## monoclinic NaVO(AsO4) in P21/c, monoclinic
r²SCAN+U results
nearest-neighbour bond length d(V–O): 1.65 Å
nearest-neighbour bond length d(As–O): 1.69 Å
nearest-neighbour bond length d(Na–O): 2.34 Å

## K2PaOs3O12 in R-3m
r²SCAN results
nearest-neighbour bond length d(Os–O): 1.88 Å
nearest-neighbour bond length d(Pa–O): 2.17 Å
nearest-neighbour bond length d(K–O): 2.87 Å

## tetragonal Ni9Ge4B2 in I-42m, tetragonal
r²SCAN results
nearest-neighbour bond length d(Ni–B): 2.14 Å
nearest-neighbour bond length d(Ni–Ge): 2.28 Å

## orthorhombic Sr3Cu9Si2 in Immm, orthorhombic
r²SCAN results
nearest-neighbour bond length d(Cu–Si): 2.39 Å
Cu–Cu nearest-neighbor distance: 2.47 Å
nearest-neighbour bond length d(Sr–Cu): 2.97 Å

## orthorhombic Mn2Zn in Cmcm, orthorhombic
r²SCAN results
Mn–Mn nearest-neighbor distance: 2.63 Å
nearest-neighbour bond length d(Mn–Zn): 2.64 Å

## tetragonal La4UN5 in I4, tetragonal
r²SCAN results
nearest-neighbour bond length d(U–N): 2.26 Å
nearest-neighbour bond length d(La–N): 2.58 Å

## KAcO2 in R-3m
r²SCAN results
nearest-neighbour bond length d(Ac–O): 2.55 Å
nearest-neighbour bond length d(K–O): 2.92 Å

## Co4Ni3 in Immm
r²SCAN results
Co–Co nearest-neighbor distance: 2.42 Å
Ni–Ni nearest-neighbor distance: 2.42 Å

## tetragonal Na2AsH in I4mm, tetragonal
r²SCAN results
nearest-neighbour bond length d(As–H): 1.54 Å
nearest-neighbour bond length d(Na–H): 2.57 Å

## orthorhombic CaPbTi2O6 in Amm2, orthorhombic
r²SCAN results
nearest-neighbour bond length d(Ti–O): 1.75 Å
nearest-neighbour bond length d(Pb–O): 2.36 Å
nearest-neighbour bond length d(Ca–O): 2.37 Å

## orthorhombic Pd6Cu5Bi in Cmmm, orthorhombic
r²SCAN results
nearest-neighbour bond length d(Pd–Cu): 2.58 Å
nearest-neighbour bond length d(Pd–Bi): 2.75 Å

## monoclinic CuAu2F12 in C2/c, monoclinic
r²SCAN+U results
nearest-neighbour bond length d(Au–F): 1.88 Å
nearest-neighbour bond length d(Cu–F): 1.94 Å

## monoclinic K2Li2ThO4 in C2/m, monoclinic
r²SCAN results
nearest-neighbour bond length d(Li–O): 1.91 Å
nearest-neighbour bond length d(Th–O): 2.30 Å
nearest-neighbour bond length d(K–O): 2.79 Å

## ScZrPtZn in Pmmm
r²SCAN results
nearest-neighbour bond length d(Sc–Zn): 2.86 Å
nearest-neighbour bond length d(Zr–Pt): 2.86 Å

## monoclinic Ca3Ni4Ge2 in C2/m, monoclinic
r²SCAN results
nearest-neighbour bond length d(Ni–Ge): 2.37 Å
nearest-neighbour bond length d(Ca–Ni): 2.87 Å

## C16H12Br2N4O2 in P-1
r²SCAN+rVV10 results
nearest-neighbour bond length d(H–O): 1.01 Å
nearest-neighbour bond length d(C–H): 1.08 Å
N–N nearest-neighbor distance: 1.25 Å
nearest-neighbour bond length d(C–O): 1.33 Å
nearest-neighbour bond length d(C–N): 1.34 Å
C–C nearest-neighbor distance: 1.38 Å

## tetragonal ordered YCu2Ge1.5Si0.5 in P-4m2, tetragonal
r²SCAN results
nearest-neighbour bond length d(Cu–Ge): 2.36 Å
nearest-neighbour bond length d(Cu–Si): 2.41 Å
nearest-neighbour bond length d(Y–Ge): 3.09 Å

## Ca2AgGa7 in P4mm
r²SCAN results
Ga–Ga nearest-neighbor distance: 2.47 Å
nearest-neighbour bond length d(Ag–Ga): 2.54 Å
nearest-neighbour bond length d(Ca–Ga): 3.20 Å
nearest-neighbour bond length d(Ca–Ag): 3.22 Å

## triclinic NaNd(SO4)2 in P-1, triclinic
r²SCAN results
nearest-neighbour bond length d(S–O): 1.47 Å
nearest-neighbour bond length d(Na–O): 2.39 Å
nearest-neighbour bond length d(Nd–O): 2.40 Å

## triclinic ScAu8Ga2 in P-1, triclinic
r²SCAN results
nearest-neighbour bond length d(Au–Ga): 2.64 Å
nearest-neighbour bond length d(Sc–Au): 2.90 Å

## orthorhombic LiUNpSe4 in Imma, orthorhombic
r²SCAN+rVV10 results
nearest-neighbour bond length d(Li–Se): 2.64 Å
nearest-neighbour bond length d(U–Se): 2.83 Å
nearest-neighbour bond length d(Np–Se): 2.91 Å

## trigonal GaSnTaO6 in P-31c, trigonal
r²SCAN results
nearest-neighbour bond length d(Ga–O): 1.98 Å
nearest-neighbour bond length d(Ta–O): 1.98 Å
nearest-neighbour bond length d(Sn–O): 2.09 Å

## monoclinic Cs2Y2PuS6 in C2/m, monoclinic
r²SCAN+rVV10 results
nearest-neighbour bond length d(Pu–S): 2.70 Å
nearest-neighbour bond length d(Y–S): 2.74 Å
nearest-neighbour bond length d(Cs–S): 3.49 Å

## triclinic C26H32N2 in P-1, triclinic
r²SCAN+rVV10 results
nearest-neighbour bond length d(C–H): 1.08 Å
C–C nearest-neighbor distance: 1.37 Å
nearest-neighbour bond length d(C–N): 1.42 Å

## tetragonal HfPd2Pt in P4/mmm, tetragonal
r²SCAN results
nearest-neighbour bond length d(Hf–Pt): 2.81 Å
Pd–Pd nearest-neighbor distance: 2.81 Å

## orthorhombic La4AuGaN in Cmcm, orthorhombic
r²SCAN results
nearest-neighbour bond length d(La–N): 2.51 Å
nearest-neighbour bond length d(La–Au): 2.88 Å
nearest-neighbour bond length d(La–Ga): 3.04 Å

## triclinic LiMn2TiO6 in P1, triclinic
r²SCAN+U results
nearest-neighbour bond length d(Ti–O): 1.84 Å
nearest-neighbour bond length d(Mn–O): 1.85 Å
nearest-neighbour bond length d(Li–O): 1.99 Å

## Ru2I5Br in Amm2
r²SCAN+rVV10 results
nearest-neighbour bond length d(Ru–Br): 2.50 Å
nearest-neighbour bond length d(Ru–I): 2.64 Å

## Ba3NpP2N6 in P-3m1
r²SCAN results
nearest-neighbour bond length d(P–N): 1.69 Å
nearest-neighbour bond length d(Np–N): 2.22 Å
nearest-neighbour bond length d(Ba–N): 2.89 Å

## tetragonal YPd4In6 in I-42m, tetragonal
r²SCAN results
nearest-neighbour bond length d(Pd–In): 2.64 Å
nearest-neighbour bond length d(Y–Pd): 3.22 Å

## monoclinic Ag5BiS5 in C2/m, monoclinic
r²SCAN results
nearest-neighbour bond length d(Ag–S): 2.46 Å
nearest-neighbour bond length d(Bi–S): 2.65 Å

## monoclinic Sn2Se3 in Cc, monoclinic
r²SCAN+rVV10 results
nearest-neighbour bond length d(Sn–Se): 2.51 Å